DFT results

Within LDA on r2SCAN+rVV10 geometries, the W/o-Hf₀.₅Zr₀.₅O₂/W stack in short circuit ((001)-oriented Pca2_1 film, (110)-oriented metal) (8 cation planes thick, ordered alloy, bcc W strained to fit the film, abrupt single-domain model, polarization counted from cubic fluorite, with 1 O added for each outermost cation at its top interface, polarized away from the top interface) (remark: not checked against measurements; includes any change in the interface's reconstruction) is found to have an energy of the oxidized interface relative to the stoichiometric one (uncorrected, referenced to O₂ at 0 K) of -4.27 eV per O added.